DFT results

At the rMS-RPBEl level, PdRh2Mg6 [P-3m1, no. 164] shows a ΔE_f of -0.4 eV atom⁻¹.
At the GGA-PBEsol level, SnAlMo10 [C2/m, no. 12] shows a ΔE_f of 0.1 eV atom⁻¹.
At the vdW-DF-C09 level, SnZrHf2Se8 [C2/m, no. 12] (remark: doubtful: it includes the strain energy of another functional's geometry) shows a ΔE_f of -1.1 eV atom⁻¹.
According to HSE, Ga2Al2NbZr [Imm2, no. 44] has a ΔE_f of -0.5 eV atom⁻¹.
According to LDA, Zr3Sc [Pmm2, no. 25] (remark: doubtful: it includes the strain energy of another functional's geometry) has a ΔE_f of 0.0 eV atom⁻¹.
According to rVV10, TlWOI3Br [Cm, no. 8] has a ΔE_f of -1.0 eV atom⁻¹.
At the HSE level, AlRuMo2 [P4mm, no. 99] (remark: doubtful: it includes the strain energy of another functional's geometry) shows a ΔE_f of -0.2 eV atom⁻¹.
According to r2SCAN+SOC, Ga3N2Sb [Cm, no. 8] (remark: doubtful: it includes the strain energy of another functional's geometry) has a ΔE_f of -0.2 eV atom⁻¹.
At the MACE-MPA-0+D3(BJ) (machine-learned potential) level, tetragonal ZrO2 shows a ΔE_f of -3.6 eV atom⁻¹. In the lab, ZrO2 (α, monoclinic, P21/c) shows a formation enthalpy of -263.04 kcal/mol (single crystal, 298.15 K).
According to HSE, Rh2LaSiAs [I4mm, no. 107] (remark: doubtful: it includes the strain energy of another functional's geometry) has a ΔE_f of -1.2 eV atom⁻¹.
At the vdW-DF3-opt1 level, Mg2Sb2S4BrCl [Cm, no. 8] shows a ΔE_f of -1.1 eV atom⁻¹.
At the r2SCAN+rVV10 level, Ga2In2S3Se [Cm, no. 8] shows a ΔE_f of -0.7 eV atom⁻¹.
At the r2SCAN+D3(BJ)-ATM level, Mg2Ca2AsS2Cl [Imm2, no. 44] (remark: doubtful: it includes the strain energy of another functional's geometry) shows a ΔE_f of -1.8 eV atom⁻¹.
According to r²SCAN, IrLiK2Cl6 [I4/m, no. 87] has a ΔE_f of -1.6 eV atom⁻¹.
According to r2SCAN+rVV10, Pt2RhAl [P4/mmm] has a ΔE_f of -0.7 eV atom⁻¹.
At the r2SCAN+rVV10 level, WOF4 [I4] shows a ΔE_f of -2.8 eV atom⁻¹. As measured, WOF4 (C2/m) has a formation enthalpy of -1394.4 kJ/mol (298.15 K).
According to TM, Ac4N2Se3 [C2/m, no. 12] has a ΔE_f of -1.8 eV atom⁻¹.
At the HSE level, TiGeTe4 [P21212, no. 18] shows a ΔE_f of -0.3 eV atom⁻¹.
At the r2SCAN+rVV10 level, AgAuBr6 [R-3, no. 148] (remark: doubtful: it includes the strain energy of another functional's geometry) shows a ΔE_f of -0.3 eV atom⁻¹.
At the r²SCAN level, Sn6S2SeTe3 [C2/m, no. 12] shows a ΔE_f of -0.3 eV atom⁻¹.
According to RPA@PBEsol, L12 Ir3V (remark: doubtful: it includes the strain energy of another functional's geometry) has a ΔE_f of -0.5 eV atom⁻¹.
According to GGA-PBEsol, Sn2Sb3As3 [Fmm2] has a ΔE_f of 0.0 eV atom⁻¹.
At the GGA-PBEsol level, V3ZrB8 [P6/mmm, no. 191] shows a ΔE_f of -0.8 eV atom⁻¹.
According to GGA-PBEsol, InAlLa2Sr4O2 [I4/mmm, no. 139] has a ΔE_f of -1.3 eV atom⁻¹.